Calculated properties

## P6_3mc InN with a substitutional C_In concentration of 8.9×10²⁰ cm⁻³ (2.78% of In sites), neutral dopants repeated periodically, r2SCAN lattice constants of the undoped host, site symmetry m (C_s), SOC neglected
LAK on r²SCAN geometries results
remark: not checked against measurements
dopant scattering potential for electrons (rms matrix element times cell volume, between states 0.55 Å⁻¹ apart and 1.44 eV from the band edge): 42 eV Å³

## pristine β-Si₃N₄(0001), surface Si atom (bonded to 3 N, and to F of the adsorbate; 0.3 Å below the adsorbate-free surface's top heavy atom; one of 3 alike) beside reacted MoF6 (split into F3Mo (on N) and 3 × F (on Si)), adsorbed at a surface density of 0.67 × 10¹⁴ per cm²
r²SCAN on r²SCAN+rVV10 geometries results
remark: the surface is metastable, as it has a lower form; other products may be lower
Bader charge of Si (ground state): 3.09 e
Bader charge of Si (with the core hole, counting its charge): 3.09 e
range of the initial-state Si 2p3/2 shifts over the like atoms (highest less lowest): 0.29 eV

## anatase TiO₂ [I4₁/amd, #141], Ti vacancy (V_Ti), total spin moment of 1 μB in the -1 charge state and 0 μB in the -2 charge state, with a metastable structure in the -1 charge state
HISS results
remark: one charge is never the lowest (negative U)
mass-weighted displacement ΔQ between the charge states (-1/-2): 4.13 amu^½ Å
largest displacement of an atom between the charge states (-1/-2): 0.57 Å

## C-doped AlAs (F-43m, 3.4×10²⁰ cm⁻³, 1.56% of As sites substituted), periodic dopants in charge state q = 0, undoped lattice parameters from r2SCAN, w/o SOC
LAK on r²SCAN geometries results
remark: not checked against measurements
shift on doping of the lowest level into which the conduction band edge splits: 0.005 eV
spectral weight of the lowest level into which the conduction band edge splits: 66 %
shift on doping of the second-lowest level into which the conduction band edge splits: 0.053 eV
spectral weight of the second-lowest level into which the conduction band edge splits: 33 %

## Mg_Ga with added H near the a-HfO₂/a-InGaZnO₄ interface, distance from interface 1 into the amorphous InGaZnO₄: 3.1 Å
TASK results
remark: one site in one model; one charge is only metastable; the glass itself may hold the carrier; the same calculation in HSE06 missed its lab check
transition level above valence band of amorphous InGaZnO4 (+1/0): -0.63 eV

## elementary step Si₃H₈* → SiH₃SiHSiH₃* + H* on the Co/Si-terminated CoSi(100) surface precovered by 2.6 acac nm⁻², 1.56 nm² cell, acac: acetylacetonate
optB88-vdW//rev-vdW-DF2 results
remark: not checked against measurements; an adsorbate has partly split; it may split as it lands
reaction energy (each species adsorbed separately): 0.11 eV

## amorphous In-Ga-Zn oxide (In:Ga:Zn = 3:1:1), O atom (of a hydroxyl; neighbours In at 2.13 Å (which has 5 O), In at 2.16 Å (5 O); H at 0.983 Å; 0.98 Å from the defect) at interstitial H (charge -1; as a hydroxyl; nearest metals In at 2.4 Å, In at 2.7 Å, In at 2.7 Å, In at 3.0 Å and Ga at 3.2 Å)
HSE06 ΔSCF on r²SCAN geometries results
remark: a learned potential made the glass; the structure isn't a minimum in HSE06; it may ionize in a larger cell; metals trap two of the electrons, and in HSE06 such forms are almost never as stable as charge +1; without the cell's charged background, about 0.2 eV higher per unit of positive charge
core-level O 1s binding-energy shift (relative to its element's mean in the defect-free film): 1.25 eV

## amorphous In-Ga mixed oxide with a molar In-to-Ga ratio of 1:1, O atom (bonded to 1 In and 2 Ga; 2.31 Å from the defect) at an O vacancy (charge 0; the missing O was bonded to 2 In and 2 Ga; nearest metals Ga at 1.3 Å, In at 1.9 Å, In at 2.2 Å, Ga at 2.6 Å and Ga at 3.6 Å)
LAK on r²SCAN geometries results
remark: such values missed their lab check; a learned potential made the glass
quadrupole coupling C_Q of ¹⁷O: 5.11 MHz

## reaction H2O* + O* → 2 OH* on Si-terminated NbSi2(10-12) precovered with 13.7 O per nm², periodic surface cell of 1.53 square nanometres
RPBE//rev-vdW-DF2 results
remark: not checked against measurements; the surface itself rearranges; the layer rearranges into a lower form than its reference; the layer rearranges into a higher form than its reference, and a lower one may exist; the layer has a lower arrangement that the search missed; may include a further rebuilding of the surface
reaction energy (each species adsorbed separately): -2.64 eV

## 5-fold site on the CrF₃(011̄2) surface, reaction Cr(hfac)2* + F* → Cr vacancy + CrF(hfac)2(g) at a top Cr atom (originally bonded to 5 F), in-plane supercell area: 1.27 nm2
rev-vdW-DF2//r²SCAN+rVV10 results
remark: not checked against measurements; a state may be metastable; includes a rearrangement of the surface; its electronic state is in doubt
desorption energy of the etch product: 4.40 eV

## beta-Ga₂O₃, complex of a S-on-O substitution and a S-on-O substitution (S_O–S_O), charge +1, spin 1/2, on the O site with 3 Ga at a mean 1.91 Å and the O site with 3 Ga at a mean 1.91 Å, about Ci symmetry, nucleus: O with 4 Ga at 1.87 to 2.12 Å, 2.88 Å from the atom with the most spin, mean of 2 alike
HSE06 hybrid DFT results
remark: this charge is never the stable one
net p spin on the atom (in its PAW sphere): 0.012 electrons

## polar orthorhombic ZrO₂ (space group Pca2₁), (101) film, 0% biaxial strain, homogeneous switching via the tetragonal phase
r²SCAN+rVV10 results
volume per cation site (at the transition state): 33.89 Å³
computed band gap (at the transition state): 4.71 eV